Computed values

At the r2SCAN+rVV10 level, InSCl (Pmmn, orthorhombic) shows a magnetic moment of 0.00 μ_B/atom. At the r2SCAN level, Pb$_7$Zr$_3$O$_{20}$ (Cmmm, orthorhombic) shows a magnetic moment of 0.00 μ_B/atom. At the optB86b-vdW level, Sn$_3$Te$_4$ (R-3m, rhombohedral) shows a magnetic moment of 0.00 μ_B/atom. At the HSEsol level, AuAsO$_4$ (C2/c, monoclinic) shows a magnetic moment of 0.00 μ_B/atom. At the r2SCANh level, Mg$_2$Sn$_3$O$_8$ (P6$_3$mc, hexagonal) shows a magnetic moment of 0.00 μ_B/atom. According to r2SCAN, PbAuO$_2$ (P-1, triclinic) has a magnetic moment of 0.00 μ_B/atom. At the r2SCAN level, Ca$_2$LaAuF$_8$ (I4/mmm, tetragonal) shows a magnetic moment of 0.00 μ_B/atom. At the r2SCAN level, LaAg$_4$Ga$_2$ (Cmmm, orthorhombic) shows a magnetic moment of 0.00 μ_B/atom. According to HSE06+D3, AuAsS (Pca2$_1$, orthorhombic) has a magnetic moment of 0.00 μ_B/atom. According to r2SCAN, Hf$_2$ZnN (Cmcm, orthorhombic) has a magnetic moment of 0.00 μ_B/atom. At the r2SCAN level, AgAsS (Pnma, orthorhombic) shows a magnetic moment of 0.00 μ_B/atom. At the r2SCAN level, Hf$_3$CSb (Cmcm, orthorhombic) shows a magnetic moment of 0.00 μ_B/atom. According to r2SCAN, KGaTe (Imma, orthorhombic) has a magnetic moment of 0.00 μ_B/atom. At the r2SCAN level, HgMn$_2$Te$_4$ (Fd-3m, cubic) shows a magnetic moment of 1.14 μ_B/atom. At the r2SCAN0 level, grossite calcium dialuminate shows a magnetic moment of 0.00 μ_B/atom. According to r2SCAN, Ag$_4$Au$_5$Ga$_2$ (Pbam, orthorhombic) has a magnetic moment of 0.00 μ_B/atom. At the r2SCAN level, Sc$_5$Ga$_3$ (C2/m, monoclinic) shows a magnetic moment of 0.00 μ_B/atom. At the r2SCAN level, K$_3$Pd$_2$O$_4$ (Cmcm, orthorhombic) (remark: the magnetic order is undecided) shows a magnetic moment of 0.11 μ_B/atom. According to HSE06, Li$_3$Zn$_3$ScTi$_5$O$_{16}$ (P2$_1$, monoclinic) has a magnetic moment of 0.00 μ_B/atom. According to r2SCAN, SmCoGe (Pnma) (remark: 4f moments left out) has a magnetic moment of 0.00 μ_B/atom. At the r2SCANh level, Bi$_2$Si$_2$O$_7$ (C2/m, monoclinic) shows a magnetic moment of 0.00 μ_B/atom. According to r2SCAN, Fe$_5$Ni$_7$ (P4/mmm, tetragonal) has a magnetic moment of 1.61 μ_B/atom. According to r2SCAN, La$_2$NI (P6$_3$/mmc, hexagonal) has a magnetic moment of 0.00 μ_B/atom. According to r2SCAN+rVV10, Y4Al4O11 (P1) has a magnetic moment of 0.00 μ_B/atom. At the PBEsol level, Ti$_2$Bi (I4/mmm, tetragonal) shows a magnetic moment of 0.00 μ_B/atom. According to r2SCAN, Ca$_3$Pr$_2$Pb$_4$ (P2$_1$/c, monoclinic) (remark: 4f moments left out) has a magnetic moment of 0.00 μ_B/atom. According to r2SCAN, sodium indium tungstate (P2/c, monoclinic) has a magnetic moment of 0.00 μ_B/atom. According to r2SCAN, Sc$_5$Se$_7$ (C2/m, monoclinic) has a magnetic moment of 0.00 μ_B/atom. According to r2SCAN, Mn$_2$CrI$_4$Br$_2$ (C2/m, monoclinic) has a magnetic moment of 0.00 μ_B/atom. According to r2SCAN, Y$_2$In$_2$Se (R-3m, rhombohedral) has a magnetic moment of 0.00 μ_B/atom. According to r2SCAN, MgCr$_2$Se$_4$ (C2/m, monoclinic) (remark: the magnetic order is undecided) has a magnetic moment of 0.86 μ_B/atom. At the r2SCAN level, Na$_2$HgSiO$_4$ (I-42m, tetragonal) shows a magnetic moment of 0.00 μ_B/atom.